Simulation summary

monoclinic ZrTiO<sub>4</sub> (zirconium titanate) (#4)
functional: DFT (r2SCAN)
V/N: 10 Å3/atom

tetragonal YPd<sub>2</sub>Sn<sub>2</sub> (#129)
functional: PET-OMat-S (machine-learned potential)
K<sub>0</sub>: 93 GPa

HfZr2Se3Te2S (Cm)
functional: r2SCAN+D3(BJ)
V/N: 28 Å3/atom

monoclinic AgHg<sub>2</sub>GaS<sub>2</sub>Se<sub>2</sub> (#8)
functional: LMBJ
harmonic mean of the directional hole effective masses: 0.462 m_e

PbFCl-type lanthanum fluoride sulfide, (001)-plane biaxial strain: +0.5%
functional: DFT (PBEsol)
lowest zone-center optical phonon frequency (negative if imaginary): 89.62 cm⁻¹
⟨ε<sub>∞</sub>⟩: 5.790
polarization-averaged long-wavelength refractive index: 2.406
expt.: unstrained LaSF (tetragonal, PbFCl type, P4/nmm): refractive index = 2.06 (least principal value, immersion)

monoclinic W<sub>4</sub>SeTe<sub>7</sub> (#6)
functional: rev-vdW-DF2
remark: doubtful
harmonic mean of the directional hole effective masses: 1.452 m_e

orthorhombic Hf<sub>2</sub>Co<sub>3</sub>NiSi<sub>4</sub> (#21)
functional: SevenNet-l3i5 (machine-learned potential)
lowest zone-center optical phonon frequency (negative if imaginary): 62.21 cm⁻¹

tetragonal Al<sub>2</sub>TeS (#123)
functional: PET-OMAD-S (machine-learned potential)
V/N: 21 Å3/atom

rhombohedral Nb<sub>3</sub>Si<sub>4</sub>C<sub>7</sub> (#160)
functional: DFT (r2SCAN)
N(E) within ~0.4 eV of E<sub>F</sub>: 0.337 states/eV per atom

In2VCl5Br (I4mm)
functional: DFT (r2SCAN)
magnetic moment per atom: 0.1 μB per atom

tetragonal Au<sub>5</sub>AgSb (#123)
functional: hybrid DFT (HSE06)
theoretical band gap E<sub>g</sub>: 0.0 eV

trigonal MgZnMo<sub>2</sub>N<sub>4</sub> (#164), uniaxially strained by -3.6% along [0001]
functional: DFT (PBEsol)
V/N: 10 Å3/atom

triclinic TiNiAl<sub>4</sub> (#2)
functional: HSE12
N(E) within ~0.4 eV of E<sub>F</sub>: 0.329 states/eV per atom

trigonal MgHg<sub>3</sub>SSe<sub>3</sub> (#156)
functional: SG4
K<sub>0</sub>: 51 GPa

trigonal SrMgZn<sub>2</sub>In<sub>2</sub> (#164)
functional: DFT (r2SCAN)
V/N: 24 Å3/atom

LuScCu2O2Se2 (P4mm), -3% uniaxial strain along [110]
functional: DFT (PBEsol)
remark: doubtful
CBM effective mass: 1.15 m_e